Simulation summary

| formula | space group | system | theory | remark | result |
|---|---|---|---|---|---|
| TaNb | Cmmm | - | PBEsol | - | unit-cell edge length a 3.271 Å; unit cell dimension b 4.647 Å; c lattice constant 4.631 Å; mass per unit volume 12.92 g/cm3; average nearest-neighbor distance 2.835 Å; minimum atomic pair distance r_min 2.835 Å |
| WMoSe2S2 | P-6m2 | W-site Cr, 1 in 4 | rev-vdW-DF2 | doubtful | unit-cell edge length a 3.220 Å; c lattice constant 12.68 Å; average nearest-neighbor distance at the 6-coordinate dopant site 2.355 Å; per-atom volume change ΔV/V0 -1.169 % |